Task: estimate the SevenNet-0 (machine-learned potential) result for the (100) surface of YNi2Si2 (space group I4/mmm) (6.0 Å film).
Answer: surface energy 1.41 J/m2

Measurements on O2Zr (monoclinic, P21/c) find a mean surface energy of 1.9 J/m² (surface enthalpy, derived from calorimetric data).
Q: What does PET-MAD-S 1.6 (machine-learned potential) give for the (010) monoclinic O$_{2}$Zr surface (thickness t = 10.5 Å)?
A: The surface energy is 2.58 J/m2.

Q: What does vdW-DF2 give for the (11-20) surface of InGa2Al2P5 (space group R3m) (7.8 Å film) (remark: doubtful: it includes the strain energy of another functional's geometry)?
A: The surface energy is 0.78 J/m2.

Task: estimate the DFT-PBEsol result for the (110) cubic MoNiSi surface (space group F-43m, no. 216) (thickness t = 7.8 Å).
Answer: surface energy 1.95 J/m2